Computed values

* reaction MoO2I2(g) + 3/8 (CH3)2NNH2(g) → Mo(s) + 3/4 CO2(g) + 3/8 N2(g) + 1/2 H2O(g) + 2 HI(g): RPBE//rev-vdW-DF2 (remark: this method missed its lab check, putting depositions too far uphill) electronic energy change of the reaction, ΔE 1.48 eV, ΔrG at 200 °C, pi = 1 bar for every gas -0.18 eV, ΔrG at 300 °C, pi = 1 bar for every gas -0.47 eV, ΔrG at 400 °C, pi = 1 bar for every gas -0.76 eV